First-principles data

An S atom (in CH3S; bonded to C, and to 2 Zr of the surface; accepting an H bond from O) of reacted MeSH (split into CH3S (on Zr) and H (on O)) on clean m-ZrO2(-111) (coverage 0.75 per nm²) was studied in r2SCAN ΔSCF on r2SCAN+rVV10 geometries (remark: not checked against measurements; other products may be lower), where its core-level S 2p3/2 binding-energy shift (relative to S bonded to H and C in gaseous MeSH) equals -2.81 eV, its initial-state part of the S 2p3/2 shift (relative to S bonded to H and C in gaseous MeSH) equals -0.38 eV and its final-state (screening) part of the S 2p3/2 shift (relative to S bonded to H and C in gaseous MeSH) equals -2.43 eV.

Mg_4 on TiN(111):NH, with NH in all sites of the next N layer (unreacted with the surface) was studied in RPBE (remark: the same calculation in r2SCAN+rVV10 missed its lab check; an idealized termination), where its E_upright/heaped − E_flat equals 0.11 eV.